Simulation summary

Calculations on a neutral sulfur-site vacancy (next to 3 Al and 1 Ga) in AlGaS3 in C2/m (30-atom supercell) with DFT (PBE) yield an average outward displacement of the defect's nearest neighbors of -0.004 angstrom and a largest displacement magnitude among host-lattice atoms of 0.897 angstrom.
Calculations on a (110) film of TaC (about 9 Å thick, with Hf for the outermost Ta) with DFT (PBEsol) yield a nearest-neighbor distance averaged over all atoms of 2.183 angstrom, a distance between the outermost atomic planes of 7.812 angstrom and a distance from a substituent to the closest unsubstituted atom of the slab of 2.183 angstrom.
With DFT (PBE), we obtain for ordered In0.5Al0.5P0.75As0.25 in Amm2 a lattice constant a of 4.089 angstrom, a lattice parameter b of 8.151 angstrom, a c-axis length of 11.58 angstrom, a mass density of 3.885 g/cm^3, a nearest-neighbor distance averaged over all atoms of 2.456 angstrom and a mean bond length at the In site for 4-fold coordination of 2.581 angstrom.
With DFT-LDA, we obtain for nitrogen at the carbon position (next to 4 V and 2 Zr) in VZrC2 in P4/mmm (1-in-16 replacement) a mean density of states in a window of roughly ±0.4 eV centred on E_F of 0.398 states/eV per atom.
Calculations on the (001) surface of MnGaGe in P4/nmm (11.7 Å film) with DFT (PBE) yield a surface formation energy of 1.07 J m-2.
Calculations on Ni5Pt in Pmmm with DFT-LDA yield a mean density of states in a window of roughly ±0.2 eV centred on E_F of 1.736 states/eV per atom, a spin polarization P close to the Fermi level of -74.81 % and a largest atomic spin magnetic moment of 0.673 μ_B.
Calculations on ordered In0.25Ga0.25Al0.5As0.5Sb0.5 in Pm with r2SCAN meta-GGA yield a G_VRH of 32.02 GPa, a polycrystalline Young's modulus (Hill) of 80.98 GPa, a highest Γ-point phonon frequency of the simulation cell of 345.8 cm⁻¹, a formation energy referenced to the Pm phases of InAlAsSb and GaAlAsSb of 35.17 meV/atom, a Poisson's ratio (Voigt–Reuss–Hill average) of 0.264 and a Vickers hardness (empirical model) of 4.836 GPa.
With DFT (PBEsol), we obtain for a neutral hydrogen interstitial in NiRu3Y2 in R-3m (24-atom supercell) a mean density of states in a window of roughly ±0.4 eV centred on E_F of 0.851 states/eV per atom.
Calculations on a neutral aluminum-site vacancy (site 2 of 2) in AlGa2N3 in P3m1 (48-atom supercell) with DFT (PBEsol) yield an average outward displacement of the defect's nearest neighbors of 0.212 angstrom and a largest displacement magnitude among host-lattice atoms of 0.222 angstrom.
With r2SCAN meta-GGA, we obtain for gallium at the tin position (3-fold site) in Sn4As3 in R-3m (1-in-16 replacement) (remark: doubtful: the average over energy may be far from the value at the Fermi level itself, and can even change the other way) a mean density of states in a window of roughly ±0.4 eV centred on E_F of 0.335 states/eV per atom.
With PBE+D3(BJ), we obtain for a nanosheet of BiSb3STe5 in Cm (1 monolayer) a nearest-neighbor distance averaged over all atoms of 2.774 angstrom, a distance between the outermost atomic planes of 3.906 angstrom, a lattice constant a of 4.219 angstrom and a lattice parameter b of 23.83 angstrom.
With DFT (PBE), we obtain for AlInCdO4 in R3m (remark: doubtful) a relative permittivity ε_r (electronic contribution, averaged over directions) of 4.656 and a zero-frequency electronic refractive index (directional average) of 2.158.
With r2SCAN meta-GGA, we obtain for a neutral germanium-on-silicon antisite defect (site 2 of 3) in ordered Ge0.125Si0.875 in R3 (Ge-rich environment, 32 atoms per supercell) (remark: doubtful: it includes the strain energy of another functional's geometry) a ΔE_f of 0.27 eV.
Calculations on the (110) facet of Al2NiMn in P4/mmm (4.0 Å thick) with DFT (PBEsol) yield a net magnetization of 0.81 μB/atom.
Calculations on a neutral germanium self-interstitial in ordered Ge0.75Si0.25 in P3m1 (Ge-rich environment, 32 atoms per supercell) with DFT-LDA (remark: doubtful: the cell, or its vacuum, may be too small for this result) yield a ΔE_f of 3.10 eV.
Calculations on copper at the zinc position in CdZn2Mg3O6 in P31m (1-in-6 replacement) with vdW-DF-C09 yield a total spin magnetic moment of the cell of 1 μ_B and a largest atomic spin magnetic moment of 0.570 μ_B.
With DFT (PBE), we obtain for manganese at the copper position in stannite SnHgCu2Se4 (12.5% Mn substitution) (remark: doubtful: the moment doesn't fit the electron count, so bands are partly filled on this k-mesh) a total spin magnetic moment of the cell of 4.37 μ_B and a largest atomic spin magnetic moment of 4.014 μ_B.
With RPBE, we obtain for ordered CoTa1.5Nb1.5S6 in P321 (remark: doubtful: it includes the strain energy of another functional's geometry) an E_form of -0.87 eV atom⁻¹.
Calculations on TaNbC2 in P-6m2 with DFT (PBE) yield a mean density of states in a window of roughly ±0.4 eV centred on E_F of 0.403 states/eV per atom.
With PBE+D3(BJ), we obtain for a nanosheet of Sb2SeSTe in P2/m (2-layer stack) a cleaving energy of 0.39 J m-2.
With DFT (PBE), we obtain for a neutral nitrogen-site vacancy (site 2 of 6) in AlGa3In2N6 in P3m1 (36-atom supercell) an average outward displacement of the defect's nearest neighbors of -0.014 angstrom and a largest displacement magnitude among host-lattice atoms of 0.301 angstrom.
Calculations on GeSeS in Cc with DFT (PBE) (remark: doubtful) yield a harmonic average of the effective mass of holes over crystal directions of 2.499 m0.
Calculations on the (101) facet of Bi2O2Te in I4/mmm (3.8 Å thick) with DFT (PBE) yield a surface formation energy of 0.30 J m-2.
With PBEsol+D3(BJ), we obtain for the (100) facet of PbNa6O5 in I4mm (11.7 Å thick) (remark: doubtful: it includes the strain energy of another functional's geometry) a surface formation energy of 1.28 J m-2.
With vdW-DF, we obtain for N substituting for O (site 1 of 3) in HfSi3O8 in C2/m (6.25% N) a total spin magnetic moment of the cell of 1 μ_B and a largest atomic spin magnetic moment of 0.835 μ_B.
With r2SCAN meta-GGA, we obtain for the (110) facet of InAu in P4/mmm (10.7 Å thick) a vacuum work function of 4.43 eV.
With WC, we obtain for the (110) facet of InZnNiLu in F-43m (9.1 Å thick) (remark: doubtful: it includes the strain energy of another functional's geometry) a surface formation energy of 1.24 J m-2.
Calculations on TiVSi4 in C2/m with revPBE (remark: doubtful: it includes the strain energy of another functional's geometry) yield an E_form of -0.37 eV atom⁻¹.
With SevenNet-0 (machine-learned potential), we obtain for the (001) facet of ordered Sn0.5Ge0.5O2 in P21/c (5.1 Å thick) a surface formation energy of 1.14 J m-2.
Calculations on CuPtAsS2 in Cmc21 with revPBE yield a mean density of states in a window of roughly ±0.4 eV centred on E_F of 0.198 states/eV per atom.
With DFT (PBE), we obtain for Cd substituting for In in orthorhombic InS in Pnnm (6.25% Cd) a calculated max. energy gap near E_F of 0.525 eV and a calculated energy gap between occupied and unoccupied states of 0.000 eV. In experiments on undoped InS (orthorhombic, Pnnm), the band gap is 2.07 eV (4.2 K).
Calculations on a neutral silicon-site vacancy in NiSi in Pmmn (32-atom supercell) with r2SCAN meta-GGA yield a mean density of states in a window of roughly ±0.4 eV centred on E_F of 0.209 states/eV per atom.